Calculated properties

Compound, Symmetry, Case, Functional, Remark, Result
Ba2CaRu3O9, R-3m, on the lattice of Ba2SrRu3O9, GGA-PBEsol, -, density of states within about 0.4 eV of the Fermi level 0.591 states/eV per atom
SrAuIn, Pnma, +2.25% biaxial strain in the (001) plane, r²SCAN, -, "density of states within about 0.4 eV of the Fermi level 0.484 states/eV per atom; energy relative to the unstrained cell 4.287 meV/atom; mean in-plane stress, positive in tension 1.120 GPa"
InAgCoMg, "P-42m, tetragonal", -, r²SCAN, -, density of states within about 0.4 eV of the Fermi level 0.356 states/eV per atom; spin polarisation near the Fermi level -15.49 %; largest spin moment on one atom 1.776 μB
In2Ag2Au7, "C2/m, monoclinic", [001] axis strained uniaxially by +1%, r²SCAN, -, density of states within about 0.4 eV of the Fermi level 0.274 states/eV per atom
Ga6InN4As3, "R3m, rhombohedral", (0001) plane strained biaxially by +0.5%, GGA-PBEsol, -, "density of states within about 0.4 eV of the Fermi level 0.119 states/eV per atom; energy relative to the unstrained cell 0.498 meV/atom; mean in-plane stress, positive in tension 0.915 GPa"
Zn6Co3Ta2Hf, "Cmm2, orthorhombic", lattice fixed to that of HfTa2Rh3Zn6, r²SCAN, -, density of states within about 0.4 eV of the Fermi level 0.636 states/eV per atom
SnPdTi6, "P3, trigonal", -, GGA-PBEsol, "doubtful: the average over energy may be far from the value at the Fermi level itself, and can even change the other way", density of states within about 0.4 eV of the Fermi level 1.147 states/eV per atom
Au8Fe3, "C2/m, monoclinic", lattice fixed to that of Fe3Pd8, LDA, -, density of states within about 0.4 eV of the Fermi level 0.882 states/eV per atom; spin polarisation near the Fermi level -67.21 %; largest spin moment on one atom 2.760 μB
Ag5PdAl9, R3, "+3.6% biaxial strain in the (10-10) plane, other dimensions held", HSE, -, density of states within about 0.4 eV of the Fermi level 0.272 states/eV per atom
C3Ge12Si, "R3m, rhombohedral", -, r²SCAN, -, density of states within about 0.4 eV of the Fermi level 0.083 states/eV per atom
Co3V, "P63/mmc, hexagonal", (0001) plane strained biaxially by -3%, HISS, "doubtful: the average over energy may be far from the value at the Fermi level itself, and can even change the other way", density of states within about 0.4 eV of the Fermi level 0.286 states/eV per atom
Hf2MoTiO8, C222, -, LDA, -, density of states within about 0.4 eV of the Fermi level 0.308 states/eV per atom; spin polarisation near the Fermi level 63.41 %; largest spin moment on one atom 1.206 μB
PuB6, "P4/mmm, tetragonal", -, HSE, -, density of states within about 0.4 eV of the Fermi level 0.156 states/eV per atom; largest spin moment on one atom 5.201 μB
Ru3NbTaCa, "I4/mmm, tetragonal", -, GGA-PBEsol, -, density of states within about 0.4 eV of the Fermi level 0.587 states/eV per atom
C2H6Cu, "P21/c, monoclinic", -, r²SCAN+SOC, -, density of states within about 0.4 eV of the Fermi level 0.085 states/eV per atom
Fe2TlTe3, Cmcm, spins parallel, LDA (VWN), -, density of states within about 0.4 eV of the Fermi level 0.827 states/eV per atom; spin polarisation near the Fermi level -9.34 %; largest spin moment on one atom 1.600 μB